DFT results

V2CAs2 [R-3m] | DFT-HSE06 | calculated bandgap energy 0.00 eV
beta-calcium tetraborate | DFT-HSE06 | calculated bandgap energy 8.59 eV
Sc5ZrRh4 intermetallic [P4/mmm] | DFT-r2SCAN | calculated bandgap energy 0.00 eV
Rb3YF7 [Cm] | DFT-HSE06 | calculated bandgap energy 3.14 eV